DFT results

- Ag1 La1 Pd5 S8 Th1 (#47): r²SCAN formation energy -1.09 eV/atom
- Be1 O7 Si3 (#39): r²SCAN hole self-trapping energy 0.98 eV, depth of the self-trapped hole's level 2.69 eV
- Ge3 Rh5 (#166): r²SCAN volume 15.1 Å³/atom
- PbSiC2 (I-42d): r²SCAN volume 13.7 Å³/atom